{"formula": "TiCoScSi2", "sg": "#12", "case": "neutral Sc on the Ti site, 30-atom simulation cell", "xc": "HSE06", "density of states within about 0.4 eV of the Fermi level [states/eV per atom]": 0.363}
{"formula": "V3WTa2C6", "sg": "#12", "xc": "HSEsol", "density of states within about 0.4 eV of the Fermi level [states/eV per atom]": 0.356}
{"formula": "Ir2RhTe6", "sg": "#12", "xc": "HISS", "density of states within about 0.4 eV of the Fermi level [states/eV per atom]": 0.169}
{"formula": "ikunolite (Bi4S3)", "case": "substitutional Se on the S site (6-fold site), site fraction 1/12", "xc": "r²SCAN+D3(BJ)", "density of states within about 0.4 eV of the Fermi level [states/eV per atom]": 0.174}
{"formula": "RhAg2Cl6", "sg": "#148", "case": "neutral Rh monovacancy, 36-atom simulation cell", "xc": "HSE06+D3(BJ)", "density of states within about 0.4 eV of the Fermi level [states/eV per atom]": 0.409}
{"formula": "AlMn8Zr3", "sg": "#156", "case": "substitutional Mo on the Zr site (next to 12 Mn and 4 Zr), site fraction 1/9", "xc": "r2SCAN", "remark": "doubtful", "density of states within about 0.4 eV of the Fermi level [states/eV per atom]": 0.913, "spin polarisation near the Fermi level [%]": -1.61, "net spin moment of the cell [μB]": 2.635, "largest spin moment on one atom [μB]": 2.419}
{"formula": "Co2RhMgC", "sg": "#123", "case": "neutral C on the Co site, 30-atom simulation cell", "xc": "HSE06", "remark": "doubtful: the run may have ended in a false, metastable or unconverged electronic or spin state", "density of states within about 0.4 eV of the Fermi level [states/eV per atom]": 0.236, "spin polarisation near the Fermi level [%]": -1.73, "net spin moment of the cell [μB]": 16.9, "largest spin moment on one atom [μB]": 1.804}
{"formula": "La4CaSe5", "sg": "#87", "xc": "HSE06", "density of states within about 0.4 eV of the Fermi level [states/eV per atom]": 0.397}
{"formula": "Ta2TiZrSi8", "sg": "#5", "xc": "r2SCAN", "density of states within about 0.4 eV of the Fermi level [states/eV per atom]": 0.387}
{"formula": "BiIn2Ca", "sg": "#123", "case": "neutral Ca self-interstitial, 32-atom simulation cell", "xc": "HSE12", "density of states within about 0.4 eV of the Fermi level [states/eV per atom]": 0.337}
{"formula": "Zr5C4N", "sg": "Immm", "case": "neutral Zr vacancy (site 3 of 3), 30-atom cell", "xc": "HSE06", "density of states within about 0.4 eV of the Fermi level [states/eV per atom]": 0.172}
{"formula": "GaBi3", "sg": "Pm-3m", "xc": "PBEsol", "density of states within about 0.4 eV of the Fermi level [states/eV per atom]": 0.523}
{"formula": "SnIn2Ni6Sb", "sg": "#187", "case": "neutral Sb on the In site, 30-atom simulation cell", "xc": "PBEsol", "density of states within about 0.4 eV of the Fermi level [states/eV per atom]": 0.593}
{"formula": "InCu2Rh", "sg": "#123", "xc": "BEEF-vdW", "density of states within about 0.4 eV of the Fermi level [states/eV per atom]": 0.281}
{"formula": "Pd2BaPSb", "sg": "#69", "case": "substitutional S on the P site, site fraction 1/6", "xc": "r²SCAN+SOC", "density of states within about 0.4 eV of the Fermi level [states/eV per atom]": 0.405}
{"formula": "Co3MoSi4", "sg": "#146", "case": "neutral Mo on the Si site (next to 6 Co, 1 Mo and 6 Si), 32-atom simulation cell", "xc": "SG4", "density of states within about 0.4 eV of the Fermi level [states/eV per atom]": 0.761}